Compound	System	Functional	Result
*NH3 → *NH2 + *H on CO*-precovered Rh(111), 9.9 CO* nm⁻²	surface cell area 1.01 nm²	harmonic transition-state theory on RPBE//rev-vdW-DF2	log10(k_1/s⁻¹), forward step, T = 200 °C -6.0; log10(k_1/s⁻¹), forward step, T = 300 °C -2.6; log10(k_1/s⁻¹), forward step, T = 400 °C -0.2; log10(k_rev/s⁻¹) at 300 °C, per site at unit coverages 5.9; log10 of the reactive uptake coefficient at 300 °C, excluding site blocking by the layer -15.2
the second transition state in the aqueous cleavage of the Si-O bond of SiH(GeH3)2-OH (a cluster model of SiGe) by acid hydrolysis with H3O⁺	3 further explicit waters, etchant at 1 mol/L, associative path; at this point: Si-O breaks and H transfer	B3LYP-D4/C-PCM	Si–O(leaving group) distance 2.378 Å; imaginary-mode frequency ν_i (magnitude) 487 1/cm